## the reaction CH2CH* → C2H2* + H* on Rh(111)
optB88-vdW//rev-vdW-DF2 results
remark: not checked against measurements
reaction energy with each species adsorbed separately: -0.37 eV